Simulation summary

formula  symmetry  method  remark  formation energy referenced to the Cm phases of CaPbHgO2Cl2 and CaSnHgO2Cl2 [meV per atom]
monoclinic Hg3PbSn2Ca3O6Cl6  Cm  PBEsol+D3(BJ)  doubtful: it includes the strain energy of another functional's geometry  -3.251